Task: estimate the r²SCAN+U result for a (11-1)-oriented surface of monoclinic Cs₂F₆MnNa (C2/m) (Cs-terminated, with F beneath).
Answer: vertical relaxation of surface cesium (negative towards the centre of the slab) -0.23 Å

Q: What does DFT-r2SCAN give for a (001)-oriented surface of tetragonal Au₂Er₅Sb (I4/mcm) (terminated by a half layer of Sb, with 2 Er beneath)?
A: The vertical relaxation of surface antimony (negative towards the centre of the slab) is -0.15 Å.

Task: estimate the DFT-r2SCAN result for a (10-11)-oriented surface of rhombohedral ordered Ga₀.₅Al₁.₅O₃ (R-3) (AlO-terminated, with O and AlO beneath).
Answer: vertical relaxation of surface aluminum (negative towards the centre of the slab) -0.39 Å and vertical relaxation of surface oxygen (negative towards the centre of the slab) -0.08 Å

Q: What does r²SCAN+rVV10 give for a (011)-oriented surface of triclinic PS₂ScSe₂ (P-1) (Se-terminated, with S, P and Sc beneath)?
A: The vertical relaxation of surface selenium (negative towards the centre of the slab) is -0.44 Å.

Task: estimate the r²SCAN+U result for a (11-1)-oriented surface of johannsenite (CaMnO₆Si₂) (CaO-terminated, with Si beneath).
Answer: vertical relaxation of surface oxygen (negative towards the centre of the slab) -0.06 Å and vertical relaxation of surface calcium (negative towards the centre of the slab) -0.33 Å

Task: estimate the r²SCAN+rVV10 result for a (011)-oriented surface of orthorhombic Sb₄Sc₅Te (Immm) (terminated by a half layer of Te, with Sc beneath).
Answer: vertical relaxation of surface tellurium (negative towards the centre of the slab) 0.18 Å

Task: estimate the DFT-r2SCAN result for a (101)-oriented surface of tetragonal B₂Nb₂Ru (P4/mnc) (B-terminated, with Nb beneath).
Answer: vertical relaxation of surface boron (negative towards the centre of the slab) -0.15 Å

Q: What does r²SCAN+rVV10 give for a (310)-oriented surface of orthorhombic (pentafluorophenyl)silver(I) (Cmcm) (terminated by F (out of C₂F₂), with F (out of C₂F₂), C, CF (out of C₂F), F, C (out of C₂F), F, C₂F (out of C₂F₂), C, 2 Ag, C, C₂F (out of C₂F₂) and C beneath)?
A: The vertical relaxation of surface fluorine (negative towards the centre of the slab) is 0.01 Å.

Q: What does DFT-r2SCAN give for a (001)-oriented surface of monoclinic Ag₂Cr₂GeS₆ (C2/m) (terminated by a half layer of Ag, with 3 S beneath)?
A: The vertical relaxation of surface silver (negative towards the centre of the slab) is -0.75 Å.

Q: What does DFT-r2SCAN give for a (10-12)-oriented surface of hexagonal Sn₃Ti₅ (P6₃/mcm) (Sn-terminated, with Ti beneath)?
A: The vertical relaxation of surface tin (negative towards the centre of the slab) is 0.11 Å.

Q: What does DFT-r2SCAN give for the (0001) surface of Fe5Si (P-3m1) (ending in half a plane of Si over Fe)?
A: The vertical relaxation of surface silicon (negative towards the centre of the slab) is -0.28 Å.

Q: What does DFT-r2SCAN give for a (101)-oriented surface of CaBe2Ge2-type Ir₂Si₂Y (terminated by a half layer of Y, with IrSi beneath)?
A: The vertical relaxation of surface yttrium (negative towards the centre of the slab) is -0.32 Å.

Q: What does DFT-r2SCAN give for a (10-1)-oriented surface of monoclinic C₃Nb₂Ta (C2/m) (C3Nb2Ta-terminated, with C3Nb2Ta beneath)?
A: The vertical relaxation of surface carbon (negative towards the centre of the slab) is 0.05 Å, the vertical relaxation of surface niobium (negative towards the centre of the slab) is -0.13 Å and the vertical relaxation of surface tantalum (negative towards the centre of the slab) is -0.14 Å.

Task: estimate the DFT-r2SCAN result for a (10-10)-oriented surface of rhombohedral BaF₆Se (R-3m) (F-terminated, with 2 F and BaSe beneath).
Answer: vertical relaxation of surface fluorine (negative towards the centre of the slab) -0.10 Å

Task: estimate the r²SCAN+rVV10 result for a (130)-oriented surface of orthorhombic GaSY₃ (Cmcm) (YGa-terminated, with 2 Y beneath).
Answer: vertical relaxation of surface yttrium (negative towards the centre of the slab) -0.26 Å and vertical relaxation of surface gallium (negative towards the centre of the slab) -0.22 Å

Task: estimate the DFT-r2SCAN result for a (110)-oriented surface of orthorhombic Er₂InNi₂ (Cmmm) (Er-terminated, with Ni beneath).
Answer: vertical relaxation of surface erbium (negative towards the centre of the slab) -0.13 Å

Task: estimate the DFT-r2SCAN result for a (11-20)-oriented surface of rhombohedral palladium monotelluride (R3m) (Te-terminated, with Pd beneath).
Answer: vertical relaxation of surface tellurium (negative towards the centre of the slab) 0.07 Å

Q: What does DFT-r2SCAN give for a (101)-oriented surface of beta-lithium metatitanate (C2/c) (Li₂TiO₃-terminated, with Li₂TiO₃ beneath)?
A: The vertical relaxation of surface titanium (negative towards the centre of the slab) is -0.12 Å.

Task: estimate the DFT-r2SCAN result for a (10-10)-oriented surface of rhombohedral barium carbodiimide (N-terminated, with Ba beneath).
Answer: vertical relaxation of surface nitrogen (negative towards the centre of the slab) -0.23 Å

Q: What does DFT-r2SCAN give for a (101)-oriented surface of orthorhombic CaGa₂In₂Ir (Pmma) (terminated by a half layer of Ga, with Ca beneath)?
A: The vertical relaxation of surface gallium (negative towards the centre of the slab) is -0.17 Å.

Task: estimate the DFT-r2SCAN result for a (10-1)-oriented surface of monoclinic CeCsF₅ (P2₁/c) (terminated by F (out of 3 F), with F, a half layer of F, 2 F, F, CsCeF₃, Cs₂Ce₂F₂, CsCeF₃, F, 2 F and 3 F beneath).
Answer: vertical relaxation of surface fluorine (negative towards the centre of the slab) 0.47 Å

Task: estimate the DFT-r2SCAN result for a (101)-oriented surface of tetragonal BaCu₂O₂ (I4₁/amd) (terminated by a half layer of Cu, with BaO beneath).
Answer: vertical relaxation of surface copper (negative towards the centre of the slab) -1.15 Å

Task: estimate the DFT-r2SCAN result for a (101)-oriented surface of tetragonal O₆Sc₂Sr₃ (I4/mmm) (ScO-terminated, with O beneath).
Answer: vertical relaxation of surface scandium (negative towards the centre of the slab) -0.16 Å and vertical relaxation of surface oxygen (negative towards the centre of the slab) 0.05 Å

Q: What does r²SCAN+rVV10 give for the (0001) surface of WMoSe4 (P-3m1) (ending in Se over W, Se, Se and Mo)?
A: The vertical relaxation of surface selenium (negative towards the centre of the slab) is 0.00 Å.